Th$_3$Sc [Pm$\bar{3}$m] by LDA (remark: doubtful) -> density of electronic states g(E) within roughly 0.4 eV on either side of the Fermi level 1.485 states/eV per atom, mixing energy relative to Th and Sc in the Fm$\bar{3}$m structure 56.34 meV/atom
Ta$_2$NbGe$_6$ [C222], As$_\text{Ge}$ defect (next to 5 Ge, 3 Nb and 2 Ta), 1 out of 24 by PBEsol -> density of electronic states g(E) within roughly 0.4 eV on either side of the Fermi level 0.349 states/eV per atom
NbW2Mo3C6 [P3m1], B substituting for C (site 2 of 6), 16.7% B by TPSS -> density of electronic states g(E) within roughly 0.4 eV on either side of the Fermi level 0.365 states/eV per atom
Ca$_2$TiRuO$_6$ [P4/mmm] by LDA -> density of electronic states g(E) within roughly 0.4 eV on either side of the Fermi level 0.322 states/eV per atom, polycrystalline shear modulus in the Voigt-Reuss-Hill approximation 94.81 GPa, VRH-averaged elastic modulus E 248.0 GPa, C$_{11}$ 326.5 GPa, C$_{12}$ 185.3 GPa, C$_{13}$ 118.2 GPa
Si$_4$Ge$_3$C [P$\bar{4}$3m] by optB86b-vdW -> density of electronic states g(E) within roughly 0.4 eV on either side of the Fermi level 0.086 states/eV per atom
eta2-AlCu [C2/m] by r²SCAN -> density of electronic states g(E) within roughly 0.4 eV on either side of the Fermi level 0.200 states/eV per atom
YSb [Immm] by r²SCAN+rVV10 -> density of electronic states g(E) within roughly 0.4 eV on either side of the Fermi level 0.130 states/eV per atom
Hf$_4$CNS$_2$ [P$\bar{3}$m1], neutral B$_\text{i}$ defect, 32-atom simulation cell by PBE -> density of electronic states g(E) within roughly 0.4 eV on either side of the Fermi level 0.254 states/eV per atom
Pd, Ag$_\text{Pd}$ defect, 1 out of 27 by PBEsol -> density of electronic states g(E) within roughly 0.4 eV on either side of the Fermi level 1.695 states/eV per atom
Ti$_3$CN$_2$ [C2/m] by LDA -> density of electronic states g(E) within roughly 0.4 eV on either side of the Fermi level 0.352 states/eV per atom
B2 MgAu, neutral V$_\text{Mg}$ defect, 32-atom simulation cell by revPBE (remark: doubtful) -> density of electronic states g(E) within roughly 0.4 eV on either side of the Fermi level 0.300 states/eV per atom
FeCo$_2$Pt [C2/m], Ni$_\text{Co}$ defect, 12.5% Ni doping by LDA -> density of electronic states g(E) within roughly 0.4 eV on either side of the Fermi level 1.166 states/eV per atom, spin polarisation near the Fermi level -34.18 %, total magnetization of the cell 23.07 μ_B, largest on-site spin moment 2.411 μ_B
NbWS$_3$Se [P3m1] by r²SCAN+rVV10 (remark: doubtful) -> density of electronic states g(E) within roughly 0.4 eV on either side of the Fermi level 0.379 states/eV per atom
ZrHfCN [R3m] by PBE -> density of electronic states g(E) within roughly 0.4 eV on either side of the Fermi level 0.240 states/eV per atom
ZrNi2 [Fd-3m], Ti substituting for Zr, 25% Ti by LAK -> density of electronic states g(E) within roughly 0.4 eV on either side of the Fermi level 0.924 states/eV per atom
CaNiZnP2 [I-4m2], Ag substituting for Ni, 1 in 5 by PBE -> density of electronic states g(E) within roughly 0.4 eV on either side of the Fermi level 0.388 states/eV per atom
NbW3S3Se5 [Pm] by PBE+D3(BJ) -> density of electronic states g(E) within roughly 0.4 eV on either side of the Fermi level 0.249 states/eV per atom
Hf$_5$TiN$_6$ [P$\bar{3}$m1] by PBE -> density of electronic states g(E) within roughly 0.4 eV on either side of the Fermi level 0.326 states/eV per atom
AuInGa [F$\bar{4}$3m] by PBEsol+D3(BJ) (remark: doubtful) -> density of electronic states g(E) within roughly 0.4 eV on either side of the Fermi level 0.302 states/eV per atom
MgAg$_6$Zn [P4/mmm] by LDA -> density of electronic states g(E) within roughly 0.4 eV on either side of the Fermi level 0.280 states/eV per atom
GeSb$_2$Te$_4$ [R$\bar{3}$m], neutral V$_\text{Te}$ defect (next to 3 Sb and 3 Te), 28-atom simulation cell by r²SCAN -> density of electronic states g(E) within roughly 0.4 eV on either side of the Fermi level 0.492 states/eV per atom
ScZnSi [P-6m2], Ti substituting for Sc, 8.33% Ti by LDA -> density of electronic states g(E) within roughly 0.4 eV on either side of the Fermi level 0.424 states/eV per atom
Si$_4$GeC$_3$ [P$\bar{4}$3m] by PBE (remark: doubtful) -> density of electronic states g(E) within roughly 0.4 eV on either side of the Fermi level 0.111 states/eV per atom
Sr$_2$TiTaO$_6$ [P4/mmm], neutral V$_\text{O}$ defect (next to 1 Ta and 1 Ti), 30-atom simulation cell by PBE -> density of electronic states g(E) within roughly 0.4 eV on either side of the Fermi level 0.286 states/eV per atom
Ni$_2$CuSn [Amm2], Pb$_\text{Sn}$ defect (site 1 of 2), 1 out of 8 by PBE -> density of electronic states g(E) within roughly 0.4 eV on either side of the Fermi level 0.619 states/eV per atom
Zr$_2$SiGe [Pmn2$_1$], Ga$_\text{Si}$ defect, 25% Ga doping by PBEsol -> density of electronic states g(E) within roughly 0.4 eV on either side of the Fermi level 0.341 states/eV per atom
ReCrO$_6$ [P4/mmm] by PBE+U (remark: doubtful) -> density of electronic states g(E) within roughly 0.4 eV on either side of the Fermi level 0.288 states/eV per atom
Au$_5$Sn [R32] by PBE (remark: doubtful) -> density of electronic states g(E) within roughly 0.4 eV on either side of the Fermi level 0.275 states/eV per atom
MoReS2Te2 [Imm2], W substituting for Mo, 1 in 4 by PBE -> density of electronic states g(E) within roughly 0.4 eV on either side of the Fermi level 0.415 states/eV per atom
TiRuO4 [P-421m], neutral Ru vacancy, 24-atom cell by AM05 (remark: doubtful: the average over energy may be far from the value at the Fermi level itself, and can even change the other way) -> density of electronic states g(E) within roughly 0.4 eV on either side of the Fermi level 0.503 states/eV per atom
GaAlNAs [P3m1] by optB88-vdW -> density of electronic states g(E) within roughly 0.4 eV on either side of the Fermi level 0.111 states/eV per atom
rock-salt ZrN, neutral V$_\text{Zr}$ defect, 32-atom simulation cell by optB86b-vdW -> density of electronic states g(E) within roughly 0.4 eV on either side of the Fermi level 0.329 states/eV per atom